Task: estimate the r2SCAN+D3(BJ) result for ZnCdMgS$_{3}$ in Cm, monoclinic.
Answer: cell volume per atom 22.1 Å3/atom